Calculated properties

harmonic transition-state theory on optB88-vdW//rev-vdW-DF2 run on SiH₂I₂_ads → SiH₂I_ads + I_ads on silicon-terminated TaSi₂(101̄2) (remark: the same calculation in rev-vdW-DF2 missed its lab check on barriers; the surface itself rearranges; it probably has a faster way to split) finished: log10 k_b (s⁻¹ per site, unit coverages) at 300 °C = 2.6